Tantalum substituting for germanium in rutile GeO2 was studied in DD-RSH-CAM, where its nearest-neighbor Ta-O distance (charge state +1) equals 1.95 Å, its Ta displacement from the ideal lattice site, charge state +1 equals 0.00 Å, its nearest-neighbor Ta-O distance (charge state 0) equals 1.99 Å and its Ta displacement from the ideal lattice site, charge state 0 equals 0.00 Å.

Interstitial Ta in monoclinic HfO2 in P21/c was studied in HSE06, where its nearest-neighbor Ta-O distance (charge state +5) equals 1.90 Å, its nearest-neighbor Ta-O distance (charge state +4) equals 1.95 Å, its nearest-neighbor Ta-O distance (charge state +3) equals 2.04 Å, its nearest-neighbor Ta-O distance (charge state +2) equals 2.08 Å, its nearest-neighbor Ta-O distance (charge state +1) equals 2.08 Å and its nearest-neighbor Ta-O distance (charge state 0) equals 2.07 Å.